Simulation summary

tantalum carbide [Fm$\bar{3}$m], manganese-for-carbon substitution; r²SCAN (remark: not checked against measurements); solution energy (against bulk Mn and diamond) 5.44 eV
monoclinic zirconia, gallium-for-zirconium substitution, charge state -1; r²SCAN; displacement of Ga from the lattice site 0.19 Å
filled skutterudite SrRu$_4$Sb$_{12}$, cell and coordinates from the r²SCAN meta-GGA; r2SCAN + Boltzmann transport with a constant mean free path (remark: this method missed its lab check; may not be converged; the bands' parts of the mean Hall coefficient nearly cancel, so unequal scattering could change even its sign); apparent carrier density from the size of the mean Hall coefficient at 295 K 0.653 ×10²² cm⁻³; Hall mobility at 295 K per nm of mean free path 1.79 cm²/(V s)
Rh interstitial in a-SiO$_2$, total charge +3, E$_F$ halfway between the band edges, sample mean over cells with the metal at each cell's lowest-energy site; r2SCAN+rVV10 on r2SCAN geometries (remark: not checked against measurements; a learned potential made the glass); solution energy (against bulk Rh) 10.22 eV; solution energy (against a free Rh atom) 4.44 eV
Rh(C2H4)2Cp adsorbed on Rh(111); optB88-vdW//rev-vdW-DF2 (remark: the same calculation in rev-vdW-DF2 missed its lab check); formation energy (against Rh(C2H4)2Cp(g)) -1.38 eV; formation energy (against Rh(s), CH4(g) and H2(g)) 8.98 eV
CC(CF$_3$)O(ads) on Ru(0001); optB88-vdW//rev-vdW-DF2 (remark: the same calculation in rev-vdW-DF2 missed its lab check); formation energy (against CH4(g), H2O(g), HF(g) and H2(g)) 4.59 eV
diamond-cubic germanium, substitutional iodine; r²SCAN; unpaired electrons (charge +2) 1; unpaired electrons (charge +1) 0.0; unpaired electrons (charge 0) 1; local moment on the I atom (charge +2, in its PAW sphere) 0.07 μB; local moment on the I atom (charge 0, in its PAW sphere) 0.07 μB
HfF$_4$(100) + 1 HfF$_4$ unit, reaction Hf* + 4 F* + H(Me2amd)(g) → HfF3(Me2amd)(g) + HF(g) (Me2amd = N,N'-dimethylacetamidinate) at the added Hf atom (originally bonded to 6 F), in-plane supercell area: 1.52 nm2; r2SCAN+rVV10 (remark: this method missed its lab check on which materials etch); overall reaction energy per atom removed 2.31 eV
diffusion of the Mo self-interstitial along the coincidence interface of tetragonal MoSi2(110) with N-terminated WC-type TaN(0001), 4:9 supercell match, relative rotation 0.1°, with the strain (2.8% and 2.5%) applied to TaN; GGA-PBEsol (remark: the same calculation in r2SCAN missed its lab check; an idealized interface; not relaxed in its magnetic state); migration barrier (along [-111]) 2.43 eV; migration barrier (in the plane, perpendicular to [-111]) 2.43 eV; migration barrier in the easiest direction minus the bulk's 1.20 eV; migration barrier in the easiest direction minus the bulk's, plus the segregation energy -7.57 eV
intermediate of the gas-phase silylation Ir(acac)(cod) + Si2H6 → Ir(SiH3)(cod) + SiH3OC(CH3)(CHC(CH3)(O)), singlet, whose only reacting bonds are the old Ir-O and the new Ir-Si; acac: acetylacetonate, cod: 1,5-cyclooctadiene; ωB97X-D3(BJ); entropy at 298 K and 1 bar relative to the separated reactants -176.0 J/(mol K); Ir-Si distance (additional bond between the two reactants) 2.36 Å; Ir-Si Mayer bond order (additional bond between the two reactants) 0.93; total Hirshfeld charge on the first reactant's atoms 0.24 e
MgO(100), bare before modification, with each of 2.8 O per nm² replaced by 2 F, reaction O(surface) + 2 HF(g) → 2 F(surface) + H2O(g), in-plane supercell area: 1.41 nm2; HSE06//r2SCAN+rVV10 (remark: not checked against measurements; a rebuilt layer, which a real surface needn't reach); mean reaction energy (from zero up to this coverage) -2.02 eV; mean reaction energy (from 0.7 per nm² up to this coverage) -2.25 eV
amorphous phase of InGaZnO$_4$ (3 K/ps quench), O atom (bonded to 2 In and 3 Zn; to 2 In and 2 Zn without the defect; 3.75 Å from the defect) at interstitial H (charge +1; as a hydroxyl; nearest metals Zn at 2.4 Å, Zn at 2.5 Å, In at 2.6 Å, Ga at 2.9 Å and In at 3.0 Å); r²SCAN (remark: not checked against measurements; a learned potential made the glass; includes a lasting rearrangement of the glass; without the cell's charged background, about 0.2 eV higher per unit of positive charge; with the core hole its sign may differ); initial-state O 1s binding-energy shift (relative to its element's mean in the defect-free film) -0.05 eV; initial-state O 1s binding-energy shift (relative to the same atom without the defect) 0.08 eV